Computed values

C1 N4 Nb4 Si1 Ta4 (C222), (001) in-plane biaxial strain of -4.5% by PBEsol => mean atomic volume 12.1 Å³ per atom